First-principles data

[r2SCAN+rVV10] rhombohedral Ba2PdCu (R3m): density = 5.11 g/cm³, energy above competing phases = 14 meV/atom, cohesive energy = 3.55 eV/atom, states at Fermi level = 0.96 per eV per atom
[DFT (r2SCAN)] orthorhombic NaHoGeO4 (Pnma): density = 5.64 g/cm³, energy above competing phases = -35 meV/atom
[r2SCAN+rVV10] chalcopyrite AgInS2: density = 4.91 g/cm³, energy above competing phases = -10 meV/atom, cohesive energy = 3.55 eV/atom [expt.: density = 5 g/cm³ (chalcopyrite, low-temperature form)]
[r2SCAN+rVV10] orthorhombic ScPdSi (Pnma): density = 6.06 g/cm³, energy above competing phases = -24 meV/atom, cohesive energy = 5.51 eV/atom, states at Fermi level = 0.52 per eV per atom
[DFT (r2SCAN)] orthorhombic U2NiC3 (Pnma): density = 12.52 g/cm³, energy above competing phases = 6 meV/atom, cohesive energy = 6.66 eV/atom, states at Fermi level = 0.24 per eV per atom
[DFT (r2SCAN)] PtTl (P6/mmm): density = 15.12 g/cm³, states at Fermi level = 0.288 per eV per atom
[DFT (r2SCAN)] hexagonal YNi6Ge4 (P-6m2): density = 8.21 g/cm³, energy above competing phases = 7 meV/atom, cohesive energy = 4.78 eV/atom, states at Fermi level = 0.57 per eV per atom
[r2SCAN+U] monoclinic Li23AgMn4Cl32 (C2/m): density = 2.43 g/cm³, energy above competing phases = 6 meV/atom
[DFT (r2SCAN)] hexagonal TiPtAl (P6_3/mmc): density = 9.76 g/cm³, energy above competing phases = 9 meV/atom, cohesive energy = 5.64 eV/atom, states at Fermi level = 0.48 per eV per atom
[HSEsol] monoclinic YSc7In8Se16 (C2/m): density = 5.37 g/cm³, energy above competing phases = 50 meV/atom
[DFT (r2SCAN)] B2 MgAu: density = 10.50 g/cm³, energy above competing phases = -52 meV/atom, cohesive energy = 3.18 eV/atom, states at Fermi level = 0.27 per eV per atom
[r2SCAN+rVV10] tetragonal HoScTe (P4/nmm): density = 7.60 g/cm³, energy above competing phases = -8 meV/atom, states at Fermi level = 0.43 per eV per atom